Calculations on the gas-phase reaction NH3 + Si(CH3)(OSiH3)3 → CH4 + Si(NH2)(OSiH3)3 (second reactant: a molecular model of a methyl; surface modeled: a low-k organosilicate) with ωB97X-D3(BJ) yield a ΔS‡(298 K, 1 bar) relative to separated reactants on the singlet surface of -151.3 J/(mol K) and a zero-point energy correction to the activation enthalpy from separated reactants (singlet pathway) of -3.3 kJ mol⁻¹.

Calculations on the gas-phase reaction HfCl4 + Si(CH3)(OSiH3)3 → Hf(CH3)Cl3 + SiCl(OSiH3)3 (second reactant: a molecular model of a methyl; surface modeled: a low-k organosilicate) with ωB97X-D3(BJ) (remark: another of the model's groups binds in the highest saddle, which may lie too low) yield a ΔS‡(298 K, 1 bar) relative to separated reactants on the singlet surface of -212.6 J/(mol K) and a zero-point energy correction to the activation enthalpy from separated reactants (singlet pathway) of 4.8 kJ mol⁻¹.

With ωB97X-D3(BJ), we obtain for the gas-phase ligand exchange SiH3N(CH3)2 + Al(CH3)3 → SiH3CH3 + Al(N(CH3)2)(CH3)2 a ΔS‡(298 K, 1 bar) relative to separated reactants on the singlet surface of -214.3 J/(mol K) and a zero-point energy correction to the activation enthalpy from separated reactants (singlet pathway) of 13.9 kJ mol⁻¹.

Calculations on the gas-phase reaction SiCl3(CH2CH2CH3) + cyclo[OSiH2OSiH2OSiH2] → SiCl2(CH2CH2CH3)(OSiH2OSiH2OSiH2Cl) (second reactant: a molecular model of a siloxane ring of three Si; surface modeled: silica) with ωB97X-D3(BJ) yield a ΔS‡(298 K, 1 bar) relative to separated reactants on the singlet surface of -194.3 J/(mol K) and a zero-point energy correction to the activation enthalpy from separated reactants (singlet pathway) of 4.4 kJ mol⁻¹.